DFT results

Calculations on HfZrN2 (P-3m1, trigonal) with DFT (PBEsol) yield a density of states within about 0.2 eV of the Fermi energy of 0.372 states/eV per atom and an avg. Fermi velocity v_F of 4.509 10⁵ m/s.